Computed values

Task: estimate the r2SCAN ΔSCF result for a Zn atom (neighbours O at 1.94, 2.04 and 2.05 Å; H at 1.61 Å; nearest metal Zn at 3.05 Å; 1.61 Å from the defect) at two interstitial H from a split H2 (charge 0; as one H on metal and a hydroxyl; the metals nearest to either H are Zn at 1.6 Å, Zn at 2.4 Å, Zn at 2.4 Å, Zn at 2.5 Å and In at 2.6 Å) in amorphous ternary oxide containing indium and zinc in a mole ratio of 1 to 2 (remark: not checked against measurements; a learned potential made the glass).
Answer: zinc 2p core-level binding energy minus its mean value in the film without defects -0.18 eV

Q: What does r2SCAN ΔSCF give for a Zn atom (with a share of the trapped electrons; neighbours O at 1.95, 2.04 and 2.11 Å; nearest metal In at 2.71 Å; 4.38 Å from the defect) at an O vacancy holding one H (charge -1; as H on metal; the missing O was bonded to 2 In and 1 Ga; nearest metals Ga at 2.0 Å, In at 2.4 Å, In at 2.4 Å, Zn at 3.1 Å and Ga at 3.1 Å) in amorphous indium gallium zinc oxide with an atomic ratio of In:Ga:Zn = 2:1:3 (remark: not checked against measurements; a learned potential made the glass; it may ionize in a larger cell; metals trap two of the electrons, and in HSE06 such forms are almost never as stable as charge +1; includes a lasting rearrangement of the glass; without the cell's charged background, about 0.2 eV higher per unit of positive charge)?
A: The zinc 2p core-level binding energy minus its mean value in the film without defects is -0.01 eV.

Q: What does r2SCAN ΔSCF give for a Zn atom (with a share of the trapped electrons; neighbours O at 2.00, 2.09 and 2.14 Å; nearest metal Zn at 2.47 Å; 1.85 Å from the defect) at an O vacancy holding one H (charge -1; as H on metal; the missing O was bonded to 1 In and 3 Zn; nearest metals Zn at 1.5 Å, Zn at 1.9 Å, In at 2.2 Å, Zn at 2.7 Å and Zn at 2.9 Å) in amorphous ternary oxide containing indium and zinc in a mole ratio of 1 to 3 (remark: not checked against measurements; a learned potential made the glass; it may ionize in a larger cell; metals trap two of the electrons, and in HSE06 such forms are almost never as stable as charge +1; without the cell's charged background, about 0.2 eV higher per unit of positive charge)?
A: The zinc 2p core-level binding energy minus its mean value in the film without defects is 0.12 eV.

Task: estimate the r2SCAN ΔSCF result for a Zn atom (neighbours O at 1.92, 2.05 and 2.12 Å; H at 1.63 Å; nearest metal Zn at 2.95 Å; 1.63 Å from the defect) at an O vacancy holding one H (charge +1; as H on metal; the missing O was bonded to 4 Zn; nearest metals Zn at 1.8 Å, Zn at 1.9 Å, Zn at 2.6 Å, Zn at 2.7 Å and Zn at 3.1 Å) in amorphous ternary oxide containing gallium and zinc in a mole ratio of 1 to 5 (remark: not checked against measurements; a learned potential made the glass; without the cell's charged background, about 0.2 eV higher per unit of positive charge).
Answer: zinc 2p core-level binding energy minus its mean value in the film without defects 0.77 eV

Q: What does HSE06 ΔSCF on r2SCAN geometries give for a Zn atom (neighbours O at 1.90, 1.91 and 2.00 Å; nearest metal Zn at 3.03 Å; 2.76 Å from the defect) at an O vacancy (charge +2; the missing O was bonded to 3 In and 1 Zn; nearest metals In at 2.3 Å, In at 2.4 Å, In at 2.7 Å, Zn at 2.8 Å and Zn at 3.2 Å) in amorphous ternary oxide containing indium and zinc in a mole ratio of 1 to 5 (remark: not checked against measurements; a learned potential made the glass; without the cell's charged background, about 0.2 eV higher per unit of positive charge)?
A: The zinc 2p core-level binding energy minus its mean value in the film without defects is 1.05 eV.

Q: What does r2SCAN ΔSCF give for a Zn atom (neighbours O at 1.95, 2.00, 2.00 and 2.13 Å; H at 1.86 Å; nearest metal Zn at 2.95 Å; 1.86 Å from the defect) at interstitial H (charge -1; as H on metal; nearest metals Zn at 1.9 Å, In at 1.9 Å, Zn at 2.2 Å, Zn at 2.5 Å and Zn at 3.2 Å) in amorphous indium gallium zinc oxide with an atomic ratio of In:Ga:Zn = 1:1:4 (remark: not checked against measurements; a learned potential made the glass; usually not the lowest form at this charge; includes a lasting rearrangement of the glass; without the cell's charged background, about 0.2 eV higher per unit of positive charge)?
A: The zinc 2p core-level binding energy minus its mean value in the film without defects is -0.24 eV.

Q: What does HSE06 ΔSCF on r2SCAN geometries give for a Zn atom (neighbours O at 1.94, 1.98 and 2.08 Å; H at 1.61 Å; nearest metal Ga at 2.87 Å; 1.61 Å from the defect) at an O vacancy with one H 2.7 Å away (charge -1; as H on metal; the missing O was bonded to 2 In and 1 Ga; the metals nearest to the vacant site are In at 1.5 Å, Ga at 1.7 Å, In at 2.9 Å, Zn at 3.2 Å and In at 3.3 Å) in amorphous In-Ga-Zn oxide (In:Ga:Zn = 3:1:1) (remark: not checked against measurements; a learned potential made the glass; metals trap two of the electrons, and in HSE06 such forms are almost never as stable as charge +1; includes a lasting rearrangement of the glass; without the cell's charged background, about 0.2 eV higher per unit of positive charge)?
A: The zinc 2p core-level binding energy minus its mean value in the film without defects is -0.22 eV.

Q: What does LAK ΔSCF on r2SCAN geometries give for a Zn atom (neighbours O at 1.92, 2.06 and 2.13 Å; H at 1.56 Å; nearest metal Ga at 2.93 Å; 1.56 Å from the defect) at interstitial H (charge -1; as H on metal; nearest metals Zn at 1.6 Å, In at 2.4 Å, Ga at 2.9 Å, In at 3.0 Å and In at 3.0 Å) in amorphous indium gallium zinc oxide with an atomic ratio of In:Ga:Zn = 4:1:1 (remark: not checked against measurements; a learned potential made the glass; usually not the lowest form at this charge; without the cell's charged background, about 0.2 eV higher per unit of positive charge)?
A: The zinc 2p core-level binding energy minus its mean value in the film without defects is -0.18 eV.

Q: What does HSE06 ΔSCF on r2SCAN geometries give for a Zn atom (with a share of the trapped electrons; neighbours O at 2.02, 2.02 and 2.04 Å; nearest metal In at 2.75 Å; 1.69 Å from the defect) at an O vacancy (charge 0; the missing O was bonded to 3 In and 1 Zn; nearest metals Zn at 1.7 Å, In at 2.0 Å, In at 2.2 Å, In at 2.8 Å and Zn at 3.0 Å) in amorphous In-Ga-Zn oxide (In:Ga:Zn = 5:1:3) (remark: not checked against measurements; a learned potential made the glass; it may ionize in a larger cell)?
A: The zinc 2p core-level binding energy minus its mean value in the film without defects is -0.25 eV.

Task: estimate the PBEsol ΔSCF on HSE06 geometries result for a Zn atom (bonded to 4 O at 1.94 to 2.05 Å; 2.9 Å from the defect's centre; 0.3 Å into the amorphous InGaZnO4 from the interface) at C on O's site with added H (charge +7; 2.8 Å into the amorphous InGaZnO4 from the interface) in a stack of amorphous Al2O3/amorphous InGaZnO4 heterostructure (remark: atoms' shifts narrowly missed their lab check; one small model of the interface; includes a wider rearrangement of the stack; an unsure alignment; atoms move off their sites).
Answer: change in the same atom's Zn 2p binding energy on introducing the defect 2.12 eV, Zn 2p binding-energy shift excluding final-state screening, vs. the same atom with no defect 2.08 eV and Zn 2p ΔBE, final-state part (with defect minus without, same atom) 0.04 eV

Task: estimate the LAK ΔSCF on r2SCAN geometries result for a Zn atom (with a share of the trapped electrons; neighbours O at 1.94, 2.04 and 2.06 Å; nearest metal Zn at 2.44 Å; 4.71 Å from the defect) at interstitial H (charge -1; as a hydroxyl; nearest metals Zn at 2.6 Å, In at 2.6 Å, In at 2.9 Å, In at 2.9 Å and In at 3.0 Å) in amorphous indium gallium zinc oxide with an atomic ratio of In:Ga:Zn = 2:1:2 (remark: not checked against measurements; a learned potential made the glass; it may ionize in a larger cell; metals trap two of the electrons, and in HSE06 such forms are almost never as stable as charge +1; without the cell's charged background, about 0.2 eV higher per unit of positive charge).
Answer: zinc 2p core-level binding energy minus its mean value in the film without defects -0.64 eV

Task: estimate the r2SCAN ΔSCF result for a Zn atom (neighbours O at 1.90, 1.96, 2.03 and 2.06 Å; nearest metal Ga at 2.75 Å; 2.36 Å from the defect) at interstitial H (charge +1; as a hydroxyl; nearest metals Zn at 2.4 Å, Zn at 2.4 Å, Zn at 2.6 Å, Ga at 2.8 Å and Zn at 2.8 Å) in amorphous indium gallium zinc oxide with an atomic ratio of In:Ga:Zn = 1:3:6 (remark: not checked against measurements; a learned potential made the glass; includes a lasting rearrangement of the glass; without the cell's charged background, about 0.2 eV higher per unit of positive charge).
Answer: zinc 2p core-level binding energy minus its mean value in the film without defects 0.26 eV

Q: What does r2SCAN ΔSCF give for a complex of a Se monovacancy and a Se monovacancy in sphalerite ZnSe (charge +2, atom: Zn with 3 Se at 2.36 to 2.38 Å, 3.1 Å from the defect) (remark: such values missed their lab check, which had only other elements)?
A: The ΔBE(Zn 2p) vs. defect-free bulk is 1.20 eV, the initial-state contribution to the Zn 2p core-level shift relative to the perfect crystal is 1.16 eV and the final-state contribution to the Zn 2p core-level shift relative to the perfect crystal is 0.04 eV.

Task: estimate the HSE06 ΔSCF on r2SCAN geometries result for a Zn atom (neighbours O at 1.90, 2.07 and 2.08 Å; H at 1.57 Å; nearest metal In at 3.07 Å; 1.57 Å from the defect) at an O vacancy holding one H (charge -1; as H on metal; the missing O was bonded to 3 In and 1 Zn; nearest metals In at 2.0 Å, In at 2.0 Å, Zn at 2.3 Å, In at 2.7 Å and Zn at 3.2 Å) in amorphous indium gallium zinc oxide with an atomic ratio of In:Ga:Zn = 4:2:3 (remark: not checked against measurements; a learned potential made the glass; it may ionize in a larger cell; metals trap two of the electrons, and in HSE06 such forms are almost never as stable as charge +1; without the cell's charged background, about 0.2 eV higher per unit of positive charge).
Answer: zinc 2p core-level binding energy minus its mean value in the film without defects -0.25 eV

Task: estimate the HSE06 ΔSCF on r2SCAN geometries result for the metal atom (of those within 4 Å) whose 1s level changes most at an O vacancy (charge +2) in amorphous indium gallium zinc oxide with an atomic ratio of In:Ga:Zn = 2:1:1 (remark: not checked against measurements; a learned potential made the glass; without the cell's charged background, about 0.2 eV higher per unit of positive charge; some sites aren't minima in HSE06; most sites include a lasting rearrangement of the glass).
Answer: Zn 2p XPS binding-energy shift from the element's average in the defect-free film (mean over 12 Zn-occupied sites) 0.36 eV, Zn 2p CLS (min. of 12 Zn sites, site BE minus average Zn BE in the defect-free film) -0.13 eV, XPS binding-energy shift of Zn 2p from the zinc average in the defect-free film (highest value among 12 sites where the probed atom is Zn) 1.06 eV, mean Zn 2p core-level binding-energy shift over the 3 sites bonded to 3 O (relative to the Zn mean in the defect-free film) 0.73 eV and mean Zn 2p core-level binding-energy shift over the 8 sites bonded to 4 O (relative to the Zn mean in the defect-free film) 0.24 eV

Q: What does LAK ΔSCF on r2SCAN geometries give for a Zn atom (with a share of the trapped electrons; neighbours O at 1.97, 2.11 and 2.15 Å; nearest metal Ga at 2.58 Å; 1.71 Å from the defect) at an O vacancy holding one H (charge -1; as H on metal; the missing O was bonded to 1 In, 1 Ga and 1 Zn; nearest metals Ga at 1.6 Å, Zn at 1.7 Å, In at 2.5 Å, Zn at 3.2 Å and Ga at 3.2 Å) in amorphous indium gallium zinc oxide with an atomic ratio of In:Ga:Zn = 1:2:1 (remark: not checked against measurements; a learned potential made the glass; metals trap two of the electrons, and in HSE06 such forms are almost never as stable as charge +1; without the cell's charged background, about 0.2 eV higher per unit of positive charge)?
A: The zinc 2p core-level binding energy minus its mean value in the film without defects is -0.25 eV.